Calculations on Mn diffusing by the vacancy mechanism in tetragonal Ru₂Al₃ (space group I4/mmm) (replacing ruthenium, with a ruthenium-site vacancy as its partner) with r2SCAN meta-GGA yield a Q_Bader(Mn), lowest-energy state of -0.17 e, a magnetic moment of Mn in the lowest-energy state of 3.24 μB, a ΔV_rel (ground state) of 0.0 Å³, a minimum Mn-Al distance in the ground state of 2.59 angstrom and a minimum Mn-Ru distance in the ground state of 2.74 angstrom.
Calculations on an O atom (in C12H10Co2O6; bonded to C, and to 2 Al of the surface; one of 2 alike) of reacted dicobalt hexacarbonyl tert-butylacetylene (rearranged) on pristine aluminum (111) substrate (at a coverage of 0.91/nm²) with RPBE ΔSCF on r²SCAN+rVV10 geometries (remark: not checked against measurements; other products may be lower) yield a ΔEB(O 1s) + Φ(adsorbate-free surface), relative to gaseous Co2(CO)6(HC≡CtBu), O bonded to C of -3.17 eV.
With r²SCAN on r²SCAN+rVV10 geometries, we obtain for a surface O atom (bonded to H and Si, and to Mg of the adsorbate; 0.5 Å below the adsorbate-free surface's top heavy atom) beside the adsorbed product of the step O-Mg(EtCp)* + O3 → O-Mg(EtCpO3)* (earlier: Mg(EtCp)2 binds at O-H and loses EtCp as EtCpH) on α-cristobalite SiO2(101) with 4.9 single silanols per nm² (coverage 0.61 per nm²) (remark: the product may have lower forms) a Bader effective charge of oxygen in the ground state of -1.53 e and a final-state partial charge on O from Bader analysis, including the charge of the core hole of -0.89 e.
Calculations on gaseous Ta(CH3O)3F2 with ωB97X-D3(BJ) yield an electric dipole magnitude of 2.66 D.
With r²SCAN+rVV10, we obtain for I adsorbed on clean Si(100)-p(2×2) with tilted dimers, 5.1 atoms/nm² (lateral cell area of 1.18 nm²) (remark: from a provisional projection) an average back-bond ICOHP to Si before surface modification (bonds that stay intact, surface Si that receives 1 added I) of -5.59 eV and a mean ICOHP per intact Si–Si back bond in the modified surface, surface Si carrying 1 added I of -5.23 eV.
With collision-limit rate theory on PW6B95-D3(BJ)//ωB97X-D3(BJ), we obtain for the gas-phase formation of InClF₂ and HCl from InCl₂F and HF by protonolysis (remark: the same calculation in ωB97M-V missed its lab check on rates; no saddle was found, and the real rate may be far lower) a log10 of an upper bound on the high-pressure-limit rate coefficient in cm³ molecule⁻¹ s⁻¹ at 100 °C of -17.3, a log10 of an upper bound on the high-pressure-limit rate coefficient in cm³ molecule⁻¹ s⁻¹ at 200 °C of -15.6, a log10 of an upper bound on the high-pressure-limit rate coefficient in cm³ molecule⁻¹ s⁻¹ at 300 °C of -14.4 and a log10 of an upper bound on the high-pressure-limit rate coefficient in cm³ molecule⁻¹ s⁻¹ at 400 °C of -13.6.
With r2SCAN meta-GGA, we obtain for cubic AlAs (space group F4̄3m) (uniaxial tension along [111] superimposed on a constant hydrostatic pressure of 4 GPa, other stress components relaxed, stress and strain relative to the hydrostatic state) (remark: not checked against measurements) an ideal tensile strength (ITS, first local maximum in true stress) of 19.9 GPa and an engineering tensile strain at peak stress of 20 %.
With r2SCAN meta-GGA, we obtain for Au on Si's site near the interface of Si4O5N2 on Si(001) (3.4 Å into the Si from interface 1) (remark: one site in one model; shallow levels aren't counted) a q(EF = E_VBM), Si of 0.00 e and a defect charge state with the Fermi level at the Si conduction band edge of -1 e.
With DFT (PBEsol), we obtain for perovskite-type BaZrO₃ with 1 Zr atom and 2 O atoms removed from a cell of 8 formula units (most stable configuration found, fully relaxed, Pm symmetry, pseudocubic a ≤ b ≤ c, clamped single-domain values at 0 K) (remark: not checked against measurements; the cell is polar, so this may be a frozen ferroelectric's response; its symmetry isn't settled) a ΔD/(ε0 ΔE) along a between E = ±1 MV/cm of 64.5, an a-axis polarisation induced by a field of 1 MV/cm in the less polarisable sense of 5.54 μC/cm2, an energy-storage density W at E = 1 MV/cm (E ∥ a, stiffer sense) of 2.61 J/cm³, an induced dipole moment per unit volume along a at 1 MV/cm (softer bias polarity) of 5.71 μC/cm2 and an energy stored per unit volume at 1 MV/cm along a, in the more easily polarised sense of 2.68 J/cm³.
Calculations on a Si3≡Si• dangling bond near the HfO₂/Si(001) interface (0.7 Å into the Si from interface 2, the lower (001) face of Si against HfO2, total charge 0, reaction: Si-F + H2O → Si-OH + HF) with RPBE (remark: one path at one site in one model; an end point may not be fully relaxed; more than one step, with one saddle converged; not checked against measurements) yield a transition-state energy relative to the isolated neutral passivated site and gas-phase H₂O of 0.88 eV.
Calculations on Cu(hfac)(cod) adsorbed on Al-terminated θ-CuAl2(001) precovered with 3.8 C2H5 per nm² (1.83 nm² cell, cod: 1,5-cyclooctadiene, hfac: hexafluoroacetylacetonate) with r²SCAN+rVV10//rev-vdW-DF2 (remark: the same calculation in rev-vdW-DF2 missed its lab check on clean surfaces; the layer rearranges into a higher form than its reference, and a lower one may exist; an adsorbed state may be short-lived; it may split as it lands; a bond is so stretched that an adsorbate may be little more than its pieces; the clean surface was searched harder than the layer; it binds differently on the clean surface) yield an adsorption energy relative to that on the clean surface (positive = destabilized) of 0.26 eV.
With HSE06 hybrid DFT, we obtain for the Ir_Si defect in β-Si₃N₄ (charge 0, spin 1/2, about Cs symmetry, nucleus: Si with 4 N at 1.71 to 1.72 Å, 3.14 Å from the atom with the most spin) an atomic spin population (Voronoi partitioning) of 0.007 electrons, a s-orbital spin population in the atom's PAW sphere of 0.001 electrons, a p-orbital spin population in the atom's PAW sphere of 0.003 electrons and an atomic d spin population ρd (PAW sphere) of 0.002 electrons.
With r²SCAN with semicore states, we obtain for an O atom (bonded to 3 Ga at 1.87 to 1.97 Å) in glassy Ga₂O₃ (pristine, quenched model 8) (remark: such values missed their lab check; a learned potential made the glass) a ¹⁷O quadrupole coupling constant (C_Q) of 5.64 MHz.
Calculations on the reaction CoCp2* + O* → Co(Cp)* + cyclo[CH(O)CHCHCHCH]* on Co(0001) with RPBE//rev-vdW-DF2 (remark: only an estimate, as no saddle converged) yield an Ea relative to separately adsorbed reactants of 1.71 eV.
Calculations on the Al_C–S_C complex in diamond (C) (charge 0, spin 1/2, about Cs symmetry, nucleus: C with 4 C at 1.48 to 1.55 Å, 2.64 Å from the atom with the most spin, mean of 2 alike) with PBEsol on HSE06 geometries yield an isotropic ¹³C hyperfine coupling constant of 6.78 MHz, a ¹³C anisotropic hyperfine parameter b (A∥ = a + 2b) of 2.54 MHz and an atomic spin population (Voronoi partitioning) of 0.024 electrons.
With PBEsol on r²SCAN geometries, we obtain for Ir diffusing by the vacancy mechanism in cubic TaC (space group Fm3̄m) (C sublattice, paired with V_C, rich limits at the elemental references or the onset of spontaneous vacancy formation, other compounds not considered) (remark: the same calculation in r2SCAN missed its lab check; diffusion in real samples may be far faster) a Ta-rich activation energy for diffusion via equilibrium vacancies of 2.81 eV and a C-rich activation energy for diffusion via equilibrium vacancies of 3.24 eV.
Calculations on the 7-cation-layer free-standing (0001) slab of hexagonal wurtzite GaN (P63mc) (p(2×2), +P face capped with 3 OH⁻ and −P face with 3 H⁺, 1 In on Ga sites per 35 Å², dopants in the central layers) with r²SCAN+rVV10 (remark: not checked against measurements) yield a mean change on doping in the bond vectors of cation layer 7, counted from the polarization's positive face of 0.00 angstrom.
Calculations on Ti diffusion along the Σ13 (510)[001] symmetric tilt grain boundary in bcc Mo with r2SCAN meta-GGA (remark: this method missed its lab check) yield a segregation energy relative to the most stable site in bulk Mo (negative = favourable) of -0.10 eV.
With r²SCAN+rVV10, we obtain for a top Ga atom (originally bonded to 5 F) carrying 1 OH (the surface has 1 F fewer) on GaF₃(011̄2) at its fivefold site (lateral cell area of 2.01 nm²) a Bader charge of the Ga atom of 2.18 e, a total net charge on the ligands (Bader) of -0.61 e, an outward relaxation of the Ga atom of 0.02 angstrom, a minimum bond length of the Ga atom to the surface of 1.84 angstrom and a number of remaining Ga–surface bonds of 4.
Calculations on non-polar orthorhombic HfO₂ (space group Pbcn) co-doped with 12.5 cat.% Sc and 6.25 cat.% W (zero external stress, random alloy modelled by one Hf₂₆Sc₄W₂O₆₄ SQS) with r²SCAN+rVV10 yield an O effective coordination number of 2.8 and an average bond distance of O to its bonded neighbors of 2.057 angstrom.
Calculations on rutile GeO2 (P42/mnm) with W on 6.25% of the Ge sites (2.2×10²¹ cm⁻³) (periodic array of neutral dopants, at the undoped r2SCAN lattice, site symmetry mmm, no spin-orbit coupling) with HSE06 on r²SCAN geometries (remark: not checked against measurements; another form is close in energy, and other methods may prefer it) yield a supercell magnetic moment per dopant atom of 2 μB, a W local moment of 1.55 μB and a magnetic moment on the atoms neighboring W of 0.04 μB.
Calculations on aqueous [Zn(H2PO4)3(H2O)3]⁻ (octahedral, singlet, ligand bound by 2 phosphoryl O and 1 phosphoryl OH, protonated at coordinated phosphoryl O and phosphoryl O ×5; ligand, in any protonation state: phosphate) with B3LYP-D4/C-PCM with no outer waters yield a highest harmonic vibrational frequency of 3822 cm^-1.
Calculations on a vanadium atom occupying a Si lattice site adjacent to an interstitial F atom in 4H-SiC (space group P6₃mc) (4H polytype, charge -1, spin 1/2, on the hexagonal site of Si, about Cs symmetry, nucleus: C with 3 Si at 1.85 to 1.87 Å and 1 V at 1.99 Å, 1.99 Å from the atom with the most spin) with PBEsol on HSE06 geometries (remark: a mean over unlike nuclei or directions) yield an isotropic ¹³C hyperfine coupling constant of -13.4 MHz, a ¹³C anisotropic hyperfine parameter b (A∥ = a + 2b) of -1.39 MHz and an atomic spin population (Voronoi partitioning) of 0.009 electrons.
With r2SCAN meta-GGA, we obtain for an O atom (bonded to 2 In and 1 Ga; 2.82 Å from the defect) at interstitial H (charge +1; as a hydroxyl; nearest metals Ga at 2.5 Å, In at 2.6 Å, In at 2.7 Å, Ga at 2.9 Å and Zn at 3.0 Å) in amorphous InGaZnO_x (In/Ga/Zn molar ratio 1/1/2) (remark: not checked against measurements; a learned potential made the glass; without the cell's charged background, about 0.2 eV higher per unit of positive charge; with the core hole its sign may differ) an initial-state O 1s binding energy relative to the average for oxygen in the defect-free film of 0.08 eV and an initial-state O 1s core-level binding energy shift relative to the same atom in the defect-free structure of 0.12 eV.